According to transition-state theory on HSE06-D3(BJ)//r2SCAN+rVV10, the reaction N-H* + Si2H6 → N-SiH2(SiH3)* + H2 on amorphous Si3N4 with 4.3 NH2 and 4.3 NH per nm² (1.16 nm² cell, gas at 10 Pa) (remark: not checked against measurements; its edge-sharing tetrahedra may be unusually reactive; one patch of a glass that a learned potential made; the slab has a lower form) has a log10 of the rate coefficient for desorption of the gaseous product in s⁻¹ at 250 °C of 12.8.